First-principles data

According to r2SCAN, the (20-1) surface of Li2Ta3N5 in C2/m has a surface energy of 1.33 J/m2.
At the rev-vdW-DF2 level, LaAsS$_4$ in P2$_1$/m shows a formation energy of -0.95 eV/atom.